First-principles data

| formula | system | method | remark | result |
|---|---|---|---|---|
| the aqueous equilibrium [Hf(C2O4)2(OH)2(H2O)]²⁻ + C2H2O4 ⇌ [Hf(C2O4)3(H2O)2]²⁻ + H2O | ligand, in any protonation state: oxalate | r²SCAN-D4/SMD//B3LYP-D4 with no outer waters | not checked against measurements, and ωB97M-V/SMD's mean absolute error on binding constants is 9.3 log units | base-10 logarithm of the equilibrium constant at 25 °C 13.9 |
| substitution step from [TaO(H3SiO4)(OH)3(H2O)]⁻ to [Ta(H3SiO4)2(OH)4]⁻ in water (H4SiO4 consumed, H2O released) | ligand, in any protonation state: silicate | ωB97M-V/SMD//B3LYP-D4 with 12 explicit outer waters | not checked against measurements, and ωB97M-V/SMD's mean absolute error on binding constants is 2.5 log units | base-10 logarithm of the equilibrium constant at 25 °C 4.6; ΔG° of reaction at 25 °C -26.0 kJ/mol |
| reaction [SiO2(OH)2]²⁻ + C9H7NO ⇌ [SiO2(C9H6NO)(OH)]²⁻ + H2O in aqueous solution | ligand, in any protonation state: 8-hydroxyquinolinate | LC-ωPBE-D3(BJ)/SMD//B3LYP-D4 with no outer waters | not checked against measurements, and ωB97M-V/SMD's mean absolute error on binding constants is 9.3 log units | base-10 logarithm of the equilibrium constant at 25 °C -2.7 |
| formation of [WO(C2H4NO2)(OH)2(H2O)] from [WO(OH)3(H2O)2] and C2H5NO2 in aqueous solution with release of 2 H2O | ligand, in any protonation state: glycinate | PBE0-D3(BJ)/SMD//B3LYP-D4 with 12 explicit outer waters | not checked against measurements, and ωB97M-V/SMD's mean absolute error on binding constants is 2.5 log units | base-10 logarithm of the equilibrium constant at 25 °C 2.1 |
| formation of [Sn(C10H12N2O8)(H2O)2] from [Sn(OH)4(H2O)2] and C10H16N2O8 in aqueous solution with release of 4 H2O | ligand, in any protonation state: ethylenediaminetetraacetate | PBE0-D3(BJ)/SMD//B3LYP-D4 with no outer waters | not checked against measurements, and ωB97M-V/SMD's mean absolute error on binding constants is 9.3 log units | base-10 logarithm of the equilibrium constant at 25 °C 24.2 |
| conversion of [TaO(OH)3(H2O)2] to [Ta(C5H9NO2)(OH)5] in water with uptake of C5H9NO2 and release of H2O | ligand, in any protonation state: L-prolinate | LC-ωPBE-D3(BJ)/SMD//B3LYP-D4 with no outer waters | not checked against measurements, and ωB97M-V/SMD's mean absolute error on binding constants is 9.3 log units | base-10 logarithm of the equilibrium constant at 25 °C 3.8 |
| formation of [RuO2(C6H6O7)(H2O)] from [RuO(OH)4] and C6H8O7 in aqueous solution with release of 2 H2O | ligand, in any protonation state: citrate | ωB97M-V/SMD//B3LYP-D4 with no outer waters | not checked against measurements, and ωB97M-V/SMD's mean absolute error on binding constants is 9.3 log units | base-10 logarithm of the equilibrium constant at 25 °C 1.4; ΔG° of reaction at 25 °C -7.7 kJ/mol |
| the aqueous equilibrium [Zr(OH)4(H2O)2] + C7H5NO4 ⇌ [Zr(C7H3NO4)(OH)2(H2O)2] + 2 H2O | ligand, in any protonation state: dipicolinate | ωB97M-V/C-PCM//B3LYP-D4 with no outer waters | not checked against measurements, and ωB97M-V/SMD's mean absolute error on binding constants is 9.3 log units | base-10 logarithm of the equilibrium constant at 25 °C 18.4 |
| the aqueous equilibrium [Zr(OH)4(H2O)2] + C6H6O3 ⇌ [Zr(C6H5O3)(OH)3(H2O)] + 2 H2O | ligand, in any protonation state: maltolate | r²SCAN-D4/SMD//B3LYP-D4 with no outer waters | not checked against measurements, and ωB97M-V/SMD's mean absolute error on binding constants is 9.3 log units | base-10 logarithm of the equilibrium constant at 25 °C 9.1 |
| formation of [WO(C4H4O6)(OH)(H2O)] from [WO(OH)3(H2O)2] and C4H6O6 in aqueous solution with release of 3 H2O | ligand, in any protonation state: L-tartrate | ωB97M-V/SMD//B3LYP-D4 with no outer waters | not checked against measurements, and ωB97M-V/SMD's mean absolute error on binding constants is 9.3 log units | base-10 logarithm of the equilibrium constant at 25 °C 5.4; ΔG° of reaction at 25 °C -30.9 kJ/mol |